First-principles data

rev-vdW-DF2 gives the reaction Ni(CH2CHCH2)(Cp)* → Ni(CH2CCH2)(Cp)* + H* on Ni-terminated δ-Ni2Si(100) (axes b < a < c) precovered with 1.9 CH2CHCH2 per nm² (1.05 nm² cell) (remark: this method missed its lab check on clean surfaces' barriers; the layer rearranges into a higher form than its reference, and a lower one may exist; close to its periodic image, so may depend on the cell's size; DFT didn't follow the whole path; it binds differently on the clean surface) an energy of the transition state less that on the clean surface, both relative to the gas of 0.92 eV.